Task: estimate the DFT-PBEsol result for AuSn5Sb4 (I4/mmm).
Answer: volume 27.0 Å³/atom

Q: What does SOGGA11 give for N(i)⁰ in hexagonal HfPdZn4 (P6/mmm) (simulation box of 36 atoms)?
A: The density of states within about 0.4 eV of the Fermi level is 0.325 states/eV per atom.

Task: estimate the hybrid DFT (HSE06) result for a (001) thin film of TaSn (ca. 11 Å thick, outermost tin exchanged for germanium).
Answer: density of states within about 0.2 eV of the Fermi level 0.355 states/eV per atom

Q: What does DFT (r2SCAN) give for Al(Cd) (site 2 of 2) in trigonal Mg2CdZnS4 (P3m1) (1-in-6 replacement)?
A: The lattice constant a is 3.990 Å, the lattice constant c is 26.09 Å, the mean distance from the doped site to its 4 nearest neighbours is 2.287 Å and the change in volume per atom is -0.201 %.

Q: What does HISS give for orthorhombic Hf6Fe5Ni (Immm)?
A: The computed band gap is 0.00 eV.

Q: What does hybrid DFT (HSE06) give for tetragonal sodium gallate(1 1 0) surface (I-42d) (5.5 Å thick layer)?
A: The computed smallest direct gap is 3.993 eV.

Q: What does LAK give for Zr2PtPd (Pmn21) (remark: doubtful: it includes the strain energy of another functional's geometry)?
A: The formation energy is -0.88 eV/atom.

Q: What does DFT (r2SCAN) give for Sc8RuCu2 (C2/m)?
A: The shortest distance between two atoms is 2.567 Å.

Q: What does optB86b-vdW give for a neutral Ni-on-Au antisite in La2Ni3AuAs4 (P-4m2) (40-atom cell, from the pure elements) (remark: doubtful: it includes the strain energy of another functional's geometry)?
A: The formation energy is -0.82 eV.

Q: What does rVV10 give for a sheet of PdF4 (Cmce) (2 layers)?
A: The cleavage energy is 0.34 J/m2.

Task: estimate the DFT-PBEsol result for Hf(Zr) in rhombohedral Zr2Ti3Ir (R-3m) (1-in-8 replacement).
Answer: substitution energy 0.06 eV

Task: estimate the OFR2 result for a neutral N vacancy in Nb3N2 (R-3c) (40-atom cell, Nb-rich) (remark: doubtful: it includes the strain energy of another functional's geometry).
Answer: formation energy -0.11 eV

Task: estimate the N12-SX result for S substituting for O (site 7 of 9) in La2W2O9 (P-1) (1 in 18).
Answer: computed widest gap near the Fermi level 4.298 eV and computed gap between filled and empty levels 4.298 eV

Task: estimate the TM result for monoclinic ScRh6Ga5 (C2/m).
Answer: density of states within about 0.4 eV of the Fermi level 0.373 states/eV per atom

Q: What does hybrid DFT (HSE06) give for V(Au)⁰ in orthorhombic Pd5Au2Ag (Pbam) (32-atom supercell, elemental reference states) (remark: doubtful: it includes the strain energy of another functional's geometry)?
A: The formation energy is 1.68 eV.

Q: What does hybrid DFT (HSE06) give for V4AuAsN2 (P-6m2)?
A: The computed band gap is 0.00 eV.

Q: What does DFT (r2SCAN) give for a (11-20) film of LaCrAs2 (about 8 Å thick (on the ordered crystal's own axes))?
A: The density of states within about 0.2 eV of the Fermi level is 0.317 states/eV per atom, the spin polarisation near the Fermi level is 50.39 % and the largest spin moment on one atom is 3.404 μB.

Task: estimate the SevenNet-0 (machine-learned potential) result for trigonal Ba3NbSn2O9 (P-3m1).
Answer: formation energy -2.43 eV/atom

Q: What does hybrid DFT (HSE06) give for tetragonal Mo4Cr5(1 1 0) surface (I4/mmm) (18.9 Å thick layer)?
A: The density of states within about 0.2 eV of the Fermi level is 0.524 states/eV per atom.

Task: estimate the BEEF-vdW result for Co(Mn) in τ-manganese aluminum (1-in-16 replacement) (remark: doubtful).
Answer: net spin moment of the cell 36.08 μB

Task: estimate the DFT-PBEsol result for monoclinic Ga3N2P(1 0 0) surface (C2) (15.2 Å thick layer).
Answer: ionization energy 5.59 eV

Task: estimate the HSE06+D3(BJ) result for H(i)⁰ in monoclinic Ca3Sb2S4Te2 (C2/m) (simulation box of 33 atoms).
Answer: computed widest gap near the Fermi level 0.908 eV and computed gap between filled and empty levels 0.000 eV

Task: estimate the DFT-PBEsol result for a (100) thin film of CaMgPd (ca. 14 Å thick, outermost magnesium exchanged for indium) (remark: doubtful).
Answer: density of states within about 0.2 eV of the Fermi level 0.414 states/eV per atom

Task: estimate the hybrid DFT (HSE06) result for Ca3PtAl3Sn2 (P-62m).
Answer: density of states within about 0.2 eV of the Fermi level 0.309 states/eV per atom